Q: What does r2SCAN give for Mn2TaAl in Fm-3m?
A: The largest atom-resolved magnetic moment is 2.95 μB, the μ0M is 0.92 T, the magnitude of the spin polarisation P at the Fermi energy is 9 % and the energy advantage of parallel spin alignment over the best alternative arrangement is 105 meV per magnetic atom.

Q: What does r2SCAN give for orthorhombic FeCoAs2 (iron cobalt arsenide) in Pmc21?
A: The largest atom-resolved magnetic moment is 2.05 μB, the μ0M is 0.00 T, the magnitude of the spin polarisation P at the Fermi energy is 0.0 % and the energy advantage of parallel spin alignment over the best alternative arrangement is -52 meV per magnetic atom.

Task: estimate the r2SCAN+U result for triclinic Mn2TiVO6 (manganese titanium vanadium oxide) in P1.
Answer: largest atom-resolved magnetic moment 4.11 μB, μ0M 0.11 T and energy advantage of parallel spin alignment over the best alternative arrangement -13 meV per magnetic atom

Task: estimate the r2SCAN+U result for triclinic Ca2Fe3O7 (calcium iron oxide) in P-1.
Answer: largest atom-resolved magnetic moment 3.89 μB, μ0M 0.00 T and energy advantage of parallel spin alignment over the best alternative arrangement -56 meV per magnetic atom